Crystal; Symmetry; Theory; DOS within ~0.4 eV of EF [states/eV per atom]; Near-EF spin polarization [%]; Largest single-site spin moment (m_max) [μB]
Co2 Ni1 Rh1; Pmm2; LDA; 1.242; -33.62; 1.770